Q: What does PET-OMat-S (machine-learned potential) give for orthorhombic Hf2 Ir5 Mn1 (space group Amm2)?
A: The bulk modulus B0 is 222 GPa.

Task: estimate the r²SCAN result for tetragonal Ru1 Sn2 (space group I4/mcm).
Answer: bulk modulus B0 133 GPa

Task: estimate the r²SCAN result for rhombohedral Au1 Ba1 Ga1 Pd1 (space group R3m).
Answer: bulk modulus B0 60 GPa

Task: estimate the GAM result for Sr2Au2PAs (space group P-6m2).
Answer: bulk modulus B0 50 GPa

Task: estimate the SevenNet-l3i5 (machine-learned potential) result for trigonal Ir1 Ru1 (space group P-3m1).
Answer: bulk modulus B0 337 GPa

Task: estimate the GGA-PBEsol result for hexagonal O1 Y3 (space group P6_322).
Answer: bulk modulus B0 70 GPa

Q: What does SevenNet-l3i5 (machine-learned potential) give for orthorhombic Co3 Ni1 Si4 Ti2 (space group C222)?
A: The bulk modulus B0 is 197 GPa.

Task: estimate the r²SCAN result for Al2O3 (space group P63/mmc).
Answer: bulk modulus B0 238 GPa
As measured, Al2O3 (phase not stated) has a bulk modulus of 252.1 GPa (adiabatic, ultrasonic).